| crystal | space group | theory | remark | electron effective mass [m0] |
|---|---|---|---|---|
| HgMg$_2$Se$_4$Zn | I-42m | DFT-PBEsol | - | 0.11 |
| AgRbS$_4$Sc$_2$ | P-6m2 | DFT (r2SCAN) | - | 0.91 |
| MoN$_2$Zn | P6$_3$/mmc | DFT (r2SCAN) | - | 0.53 |
| HgLi$_2$S$_2$Se$_2$Si | Fmm2 | mTASK | - | 0.27 |
| CaClO$_6$Tl | P312 | r²SCAN+D3(BJ)-ATM | - | 0.45 |
| tricalcium aluminate | I4/mmm | hybrid DFT (HSE06) | - | 0.56 |
| F$_2$O$_3$SnSr$_2$ | P4/nmm | DFT-PBEsol | - | 0.38 |
| ordered SnP$_{0.5}$As$_{0.5}$ | R3m | TM | - | 0.37 |
| CsZnTlCl4 | I4mm | r²SCAN+SOC | - | 0.82 |
| BiCl$_6$Rh | C2 | r²SCAN+D3(BJ) | - | 1.66 |
| Ba4SbCl5 | Immm | DFT-PBEsol | doubtful | 0.43 |
| In$_2$Li$_2$S$_3$Se | C2 | optB88-vdW | - | 0.28 |
| Ga$_7$P$_5$Sb$_2$ | R3m | HISS | - | 0.18 |
| IrNaS$_2$ | R3m | WC | - | 0.34 |
| Mg3ZnS2Te2 | Pmm2 | PBEsol+D3(BJ) | - | 0.18 |
| Al$_4$As$_3$Ga$_2$P$_3$ | P-4m2 | DFT-PBEsol | - | 0.30 |
| AlAuO$_2$ | Pna2$_1$ | DFT-PBEsol | - | 1.52 |
| BaNiZnCl6 | P312 | hybrid DFT (HSE06) | doubtful | 4.32 |
| CaMg2PAs | P3m1 | DFT-PBEsol | - | 0.38 |
| Be2Si2P3Bi | C2 | N12 | - | 0.22 |
| Al$_3$Ga$_3$InP$_7$ | R3m | DFT (r2SCAN) | - | 0.38 |
| In$_2$P$_4$SnZn | I-42m | HSE12s | - | 0.10 |
| KRhTe2 | P-3m1 | LAK | - | 0.29 |
| AlGa$_2$NP$_2$ | Imm2 | AM05 | - | 0.11 |